Calculated properties

monocation [Cu(C2H8N2)(OH)(H2O)2]⁺ in water solution, square pyramidal, doublet, ligand bound by 2 amine N; ligand, in any protonation state: ethylenediamine by B3LYP-D4/C-PCM with 12 explicit outer waters → average Cu–N(amino) bond distance 2.037 Å, ⟨r(Cu–OOH)⟩ 1.954 Å, Cu–water bond distance (avg.) 2.231 Å, number of solute–outer water hydrogen bonds with the solute as donor 8, count of accepted hydrogen bonds from outer-sphere water 4
aqueous [Cu(C3H10N2)(H2O)]⁺, trigonal planar, singlet, ligand bound by 2 amine N; ligand, in any protonation state: 1,3-diaminopropane by B3LYP-D4/C-PCM with 12 explicit outer waters → average Cu–N(amino) bond distance 2.054 Å, Cu–water bond distance (avg.) 2.005 Å, number of solute–outer water hydrogen bonds with the solute as donor 3, count of accepted hydrogen bonds from outer-sphere water 1
aqueous-phase [Cu(C4H5NO4)(H2O)]−, T-shaped, singlet, ligand bound by 1 amine N and 1 carboxyl O; ligand, in any protonation state: iminodiacetate by B3LYP-D4/C-PCM with 12 explicit outer waters → average Cu–N(amino) bond distance 1.977 Å, mean copper–carboxyl oxygen bond length 2.429 Å, Cu–water bond distance (avg.) 1.956 Å, number of solute–outer water hydrogen bonds with the solute as donor 2, count of accepted hydrogen bonds from outer-sphere water 9